Within r2SCAN, copper iron selenide (CuFeSe₂) [R-3m, No. 166] (initial structure: C2/m) is found to have a magnetic moment per atom of 0.79 Bohr magnetons per atom.

Ba2CoMoO6 [Fm-3m] was studied in SCAN, where its magnetic moment per atom equals 0.30 Bohr magnetons per atom.